Calculated properties

Task: estimate the TASK result for the (010) surface of BaWN3 (space group C2/m) (3.9 Å film).
Answer: VBM depth below vacuum 2.37 eV

Q: What does N12 give for neutral antisite Se on the Ge sublattice (site 6 of 6) in Ge6SSe4Te (space group P3m1) (48 atoms per supercell) (remark: doubtful: the moment doesn't fit the electron count, so bands are partly filled on this k-mesh)?
A: The total spin moment per cell is 1.581 μ_B and the largest single-site spin moment (m_max) is 0.692 μ_B.

Task: estimate the r²SCAN result for Cu-site Ga in auricupride (AuCu3) (1 in every 24 substituted).
Answer: substitution energy -0.24 eV

Task: estimate the r²SCAN result for Se-site P (site 2 of 2) in ordered HgS0.25Se0.75 (space group Pmn21) (1 in every 12 substituted).
Answer: unit cell dimension a 8.571 angstrom, cell parameter along the b axis 7.471 angstrom, unit-cell edge length c 7.082 angstrom, average bond length at the dopant site (4 nearest neighbors) 2.461 angstrom and relative variation of the volume per atom -1.158 %

Task: estimate the r²SCAN result for the Ti5Ru4Pd(101) surface (space group P4/mmm) (9.0-Å-thick slab).
Answer: surface energy per unit area 2.74 J/m2

Q: What does r²SCAN give for Ag-site Pb in Pt2AuAg3 (space group P-3m1) (1 in every 18 substituted)?
A: The density of states within about 0.4 eV of the Fermi energy is 0.390 states/eV per atom.

Task: estimate the r²SCAN result for a neutral Al vacancy in Al2TeSe4 (space group I4/m) (28-atom supercell, elemental reference states).
Answer: defect formation energy 4.68 eV

Task: estimate the HSE12+SOC result for a (101) slab of Mg2HfZn3 (~12 Å thick ({310} of the parent cubic lattice), outermost Mg replaced by In).
Answer: density of states within about 0.2 eV of the Fermi energy 0.426 states/eV per atom

Q: What does LDA give for Cu2Te (space group C2/m)?
A: The density of states within about 0.4 eV of the Fermi energy is 0.233 states/eV per atom.

Task: estimate the Stillinger-Weber (force field) result for ordered Hg0.5Zn0.5Se0.5Te0.5 (space group P3m1).
Answer: elastic stiffness coefficient c44 18.54 GPa, Poisson's ratio (Voigt–Reuss–Hill average) 0.339, longitudinal wave velocity of the polycrystalline aggregate 3.349 km s⁻¹, transverse sound velocity vt of the polycrystalline aggregate 1.653 km s⁻¹ and Debye temperature from elastic wave velocities 181.9 K

Q: What does optB88-vdW give for Sc4PdGa3 (space group P4/mmm) (remark: doubtful: it includes the strain energy of another functional's geometry)?
A: The heat of formation is -0.70 eV/atom.

Task: estimate the MACE-MPA-0 (machine-learned potential) result for Mg4In3 (space group Immm).
Answer: heat of formation -0.08 eV/atom

Q: What does GGA-PBEsol give for Cd5HgS3TeSe2 (space group Cm)?
A: The ΔH_mix relative to Cd5HgS3Te3 (Cm) and Cd5HgS3Se3 (Cm) is 8.820 meV per atom.

Q: What does r²SCAN give for the Ti3IrCo2(10-10) surface (space group P-3m1) (3.7-Å-thick slab) (remark: doubtful)?
A: The surface energy per unit area is 2.59 J/m2.

Task: estimate the EV93 result for the (101) surface of Zr2Co2Au (space group P4/mbm) (10.3 Å film).
Answer: work function Φ 3.10 eV

Task: estimate the optB88-vdW result for a neutral W vacancy (site 2 of 4) in VW7 (space group P4/mmm) (supercell of 32 atoms, under vanadium-rich conditions) (remark: doubtful: it includes the strain energy of another functional's geometry).
Answer: defect formation energy 3.70 eV